Simulation summary

Crystal; Symmetry; Case; Functional; Remark; Result
In3TeSeS; Cm, monoclinic; two-dimensional (2D) nanosheet, 2-layer-thick film; PBE+D3(BJ); doubtful; E_vac − E_VBM 5.34 eV
GaAlAs2; R3m; (11-20) surface, 10.0 Å film; BLYP; doubtful: it includes the strain energy of another functional's geometry; surface energy 0.53 J m⁻²
lithium aluminum sulfide LiAlS2; R3m, rhombohedral; (11-20) facet, film thickness 7.6 Å; PBE+D4; -; CBM depth below vacuum 3.49 eV
WGeSi; I4mm, tetragonal; tin-on-germanium substitution, sublattice concentration 1/9; PBEsol; -; energy of substitution 1.20 eV
iron cobalt telluride FeCoTe2; Imm2, orthorhombic; (100) facet, film thickness 9.8 Å; SevenNet-l3i5 (machine-learned potential); -; surface energy 0.48 J m⁻²
Hf2TiSnS8; -; sheet; PBE; -; CBM effective mass 0.37 m_0
SnGeSi2O8; Immm, orthorhombic; -; MACE-MPA-0 (machine-learned potential); -; average volume per atom 9.6 Å^3/atom
KAlGeO4; P31c, trigonal; bismuth-on-germanium substitution, sublattice concentration 1/6; LDA; doubtful: it includes the strain energy of another functional's geometry; energy of substitution 4.93 eV
Sr2MnO4; I4/mmm; (001) surface, 6.3 Å film; AM05; not the ground state; maximum spin magnetic moment on a single atom 2.641 μB
intermetallic TaNbAl6; C2/m, monoclinic; -; PBEsol; -; lowest ω_opt(Γ) (< 0 if imaginary) 145.9 cm-1
scandium vanadium nitride ScV4N5; P4/mmm, tetragonal; neutral vacancy on the nitrogen sublattice (3-fold site), 30-atom cell, μi = μi(pure element); PBE; -; ΔEf 3.05 eV
yttrium aluminum oxide YAlO3; R32, rhombohedral; titanium-on-yttrium substitution, doped with 25% titanium; r2SCAN; -; "unit cell dimension a 5.254 angstrom; cell length c 13.59 angstrom; average distance from the dopant site to its 6 nearest neighbors 2.090 angstrom; ΔV_atom/V_atom -4.643 %"
NbGeCSi; P3m1, trigonal; (11-20) facet, film thickness 3.7 Å; PBE; -; calculated band gap 0.00 eV
BiSbS2I2; Pmc21, orthorhombic; germanium-on-bismuth substitution, sublattice concentration 1/4; LDA; doubtful: it includes the strain energy of another functional's geometry; energy of substitution 0.94 eV
CoNi3Si8; Pmmm; neutral Ni vacancy (site 2 of 2), 24-atom cell, from the pure elements; PBEsol; -; ΔEf 2.62 eV
SrRuO3; Imma; F substituting for O (5-fold site), 1 in 18; r2SCAN; -; "unit cell dimension a 5.533 angstrom; unit-cell edge length b 7.878 angstrom; cell length c 5.622 angstrom; average distance from the dopant site to its 2 nearest neighbors 2.121 angstrom; ΔV_atom/V_atom 0.962 %"